Within PBEsol, Ti substituting for W in WB2 (space group R-3m) (12.5% Ti) is found to have a N(E) within ~0.4 eV of EF of 0.265 states/eV per atom.
A substitutional Cd impurity at the Sb site (CdSb) in Ca4InSb (space group No. 123) (substitution level 1/4) was studied in r2SCAN, where its unit-cell edge length a equals 5.378 Å, its unit-cell parameter c equals 7.490 Å, its average bond length at the dopant site (8 nearest neighbors) equals 3.304 Å and its relative variation of the volume per atom equals 0.792 %.
A (10-10) slab of Mg6AuBi2 (space group No. 189) (6.6 Å thick film) was studied in PBEsol, where its theoretical band gap Eg equals 0.00 eV.
HfVS2Se2 (space group No. 8) was studied in rVV10, where its N(E) within ~0.2 eV of EF equals 0.460 states/eV per atom, its spin polarization near the Fermi level equals 81.50 % and its maximum local spin moment equals 1.162 μ_B.
A substitutional O impurity at the Cl site (OCl) in K4HClBr2 (space group No. 10) (substitution level 1/4) was studied in r2SCAN+D4, where its ΔE_sub equals 2.98 eV.
Within r2SCAN, a neutral Ti vacancy (VTi) in Ti2NbTa2C5 (space group No. 166) (pure-element reservoirs, 40-atom supercell) is found to have a defect formation energy of 7.43 eV.
A (11-20) slab of SrAl2 (space group No. 191) (6.9 Å thick film) was studied in r2SCAN (remark: doubtful: it includes the strain energy of another functional's geometry), where its surface energy γ equals 1.05 J m⁻².
Ga12Te5SeS4 (space group P2/m) was studied in PBEsol, where its theoretical band gap Eg equals 0.00 eV.
A neutral Sn vacancy (VSn) in SnGe2N4 (space group No. 227) (supercell of 28 atoms) was studied in PBEsol, where its theoretical largest gap near EF equals 0.626 eV and its theoretical highest occupied to lowest unoccupied eigenvalue gap equals 0.626 eV.
A neutral C interstitial (C_i) in TiTe (space group No. 109) (36-atom supercell, Ti-rich conditions) was studied in r2SCAN+SOC, where its defect formation energy equals 2.01 eV.
A substitutional Hf impurity at the Zr site (HfZr) in ZrS (space group No. 109) (substitution level 1/18) was studied in r2SCAN, where its ΔE_sub equals 0.38 eV.
A substitutional Bi impurity at the Te site (BiTe) (site 2 of 3) in ordered Cd0.8Hg0.2Se0.4Te0.6 (space group No. 8) (substitution level 1/9) was studied in HSE06 (remark: doubtful: it includes the strain energy of another functional's geometry), where its ΔE_sub equals 1.63 eV.
Within HSE06, ordered Rb0.5Li0.5HCl2 (space group No. 23) is found to have a theoretical band gap Eg of 6.62 eV.
Within r2SCAN, C substituting for N in In2Ga2NSb3 (space group C2) (1 in 4) is found to have a unit-cell edge length a of 12.97 Å, a b-axis lattice constant of 5.990 Å, a unit-cell parameter c of 5.978 Å, an average bond length at the dopant site (2 nearest neighbors) of 1.980 Å and a relative variation of the volume per atom of 0.309 %.
A neutral S interstitial in KLaGeS4 (space group P21) (28-atom cell, from the pure elements) was studied in HSE06 (remark: doubtful: it includes the strain energy of another functional's geometry), where its defect formation energy equals 0.72 eV.
Within r2SCAN, a substitutional N impurity at the O site (NO) in cubic perovskite SrFeO3 (space group No. 221) (substitution level 1/24) is found to have a N(E) within ~0.4 eV of EF of 0.197 states/eV per atom, a spin polarization near the Fermi level of -0.07 %, a total spin moment ms of the cell of 30.35 μ_B and a maximum local spin moment of 3.259 μ_B.
A (100) slab of ordered Hg0.6Zn0.4Te (space group No. 44) (6.7 Å thick film) was studied in HSE12, where its theoretical band gap Eg equals 2.04 eV.
Within r2SCAN+D3(BJ), a (001) slab of Ta2WGe3Si3 (space group No. 5) (19.8 Å thick film) is found to have a surface energy γ of 2.36 J m⁻².
VRhNi2 (space group No. 123) was studied in PBEsol, where its volume per atom equals 11.7 Å3/atom.
The (100) surface of UBi2 (space group P4/nmm) (8.8 Å film) was studied in PBEsol (remark: not the ground state), where its N(E) within ~0.2 eV of EF equals 2.678 states/eV per atom, its spin polarization near the Fermi level equals 76.49 % and its maximum local spin moment equals 2.272 μ_B.
Within r2SCAN, LaMn2Al2C (space group No. 123) (remark: doubtful: the cell may not be fully relaxed) is found to have a maximum local spin moment of 2.473 μ_B.
A (100) slab of Ga3NPSb (space group No. 44) (3.7 Å thick film) was studied in PBEsol, where its surface energy γ equals 0.46 J m⁻².
A substitutional Hg impurity at the Al site (HgAl) (3-fold site) in IrAl3 (space group No. 194) (x_Hg = 16.7%) was studied in HLE17, where its N(E) within ~0.4 eV of EF equals 0.212 states/eV per atom.
Within OFR2, a substitutional Rh impurity at the Co site (RhCo) in CoPdP (space group No. 129) (substitution level 1/8) (remark: doubtful: it includes the strain energy of another functional's geometry) is found to have a ΔE_sub of 0.13 eV.